1. ZnHgSeTe in #156: MN12-SX calculated electronic gap between occupied and empty levels 0.115 eV
2. wolframite TaInO<sub>4</sub>, substitutional molybdenum on the tantalum site, 1 in 4: DD-r2SCANH calculated electronic gap between occupied and empty levels 2.577 eV, net spin magnetisation per cell 1 μB, max. atomic spin moment m<sub>s</sub> 0.836 μB
3. α-NiMoO4 in C2/m, Ti substituting for Mo (site 1 of 2), 1 in 4: r2SCAN+rVV10 calculated electronic gap between occupied and empty levels 0.379 eV
4. In<sub>6</sub>N<sub>3</sub>PAs<sub>2</sub> in #8: hybrid DFT (HSE06) calculated electronic gap between occupied and empty levels 0.000 eV
5. AlInPAs in #160, neutral aluminum-on-arsenic antisite (next to 3 Al and 1 In), 32-atom cell: DFT (PBEsol) calculated electronic gap between occupied and empty levels 0.000 eV
6. famatinite Ga<sub>3</sub>InAs<sub>4</sub>, substitutional silicon on the gallium site (site 2 of 2), 1 in 12: DFT (PBEsol) calculated electronic gap between occupied and empty levels 0.000 eV
7. SnSiGe<sub>2</sub> in #115, substitutional aluminum on the silicon site (site 1 of 2), 1 in 8: DFT (PBEsol) calculated electronic gap between occupied and empty levels 0.000 eV
8. Pt<sub>5</sub>S<sub>4</sub>Se<sub>5</sub>Te in #156, neutral sulfur-on-selenium antisite (site 4 of 5), 45-atom cell: DFT-LDA calculated electronic gap between occupied and empty levels 0.000 eV
9. TlSe-type GaInTe<sub>2</sub>, substitutional hafnium on the indium site, 1 in 8: hybrid DFT (HSE06) calculated electronic gap between occupied and empty levels 0.000 eV
10. Hg₅SSeTe₃ in Cm, No. 8: hybrid DFT (HSE06) calculated electronic gap between occupied and empty levels 0.051 eV
11. GaInSb<sub>2</sub> in #6, substitutional germanium on the antimony site (site 5 of 6), 1 in 12: r2SCAN+D3(BJ)-ATM calculated electronic gap between occupied and empty levels 0.000 eV
12. SnGe<sub>2</sub>C in #187, neutral germanium-on-tin antisite, 32-atom cell: DFT-LDA calculated electronic gap between occupied and empty levels 0.000 eV